Calculated properties

At the PBE level, Ba2MnNiO6 [P4/mmm] shows a V/N of 12.5 Å³/atom.

According to MACE-MPA-0 (machine-learned potential), TiTaRu2 [P4/mmm] (pressurized to 4 GPa) has a V/N of 14.9 Å³/atom.